First-principles data

When a neutral Rh interstitial in Sr2RhPt3Si4 in P-4m2 (30-atom cell, from the pure elements) is calculated with r2SCAN meta-GGA, the E_form is 1.92 eV.

We ran HSE06 hybrid DFT on neutral V_N (next to 1 In and 5 Sc) in scandium indium nitride Sc6InN7 in R-3, #148 (28-atom cell, from the pure elements) (remark: doubtful: it includes the strain energy of another functional's geometry) and found that its E_form is 3.34 eV.